DFT-HSE06 gives TiLaF₇ in P2₁ a calculated minimum direct energy gap of 6.70 eV and a calculated fundamental gap including spin–orbit effects of 6.68 eV.
DFT-HSE06 gives AlCa₃LiAs₂S₂ in P2₁/c a calculated minimum direct energy gap of 2.07 eV.
DFT-HSE06 gives FeGaAlSe4 in I-4 a calculated minimum direct energy gap of 2.41 eV and a calculated fundamental gap including spin–orbit effects of 2.39 eV.
DFT-HSE06 predicts that Ga₂Zn₃Sr₆Ge₂Se₁₆ in I2₁3 has a calculated minimum direct energy gap of 2.60 eV.